Computed values

Calculations on the reaction [C2H3O2]* + HfCl4 → Cl* + [C2H3O2]HfCl3 at a full inhibitor layer of acetic acid (bound by AcOH + NH2* → C2H3O2* + NH3; 4.3 per nm²), less one molecule per cell, on amorphous Si₃N₄ surface with 4.3 NH₂ nm⁻² and 4.3 NH nm⁻² (1.16 nm² cell) with r2SCAN+rVV10 (remark: one patch of a glass that a learned potential made; the slab has a lower form) yield a Bader net atomic charge of the reacting Si at the saddle point of 3.10 e, a Bader net atomic charge of the reacting O at the saddle point of -1.35 e, a Bader net atomic charge of the reacting Hf at the saddle point of 2.51 e and a Bader net atomic charge of the reacting Cl at the saddle point of -0.71 e.
With r2SCAN+rVV10, we obtain for the reaction O-SiH(NMe2)2* → O-SiH(NMeCH2)* + HNMe2 (hydrogen transfer between ligands; following O-H* + SiH(NMe2)3 → O-SiH(NMe2)2* + HNMe2; the grafted Si is bonded to one O of the surface) on a-SiO₂ surface, OH coverage 4.1 nm⁻² (1.45 nm² cell) (remark: one patch of a glass that a learned potential made) a Bader net atomic charge on the reacting Si atom, transition state of 3.12 e, a Bader net atomic charge on the reacting C atom, transition state of -0.14 e, a Bader net atomic charge on the reacting H atom, transition state of 0.43 e and a Bader net atomic charge on the reacting N atom, transition state of -1.42 e.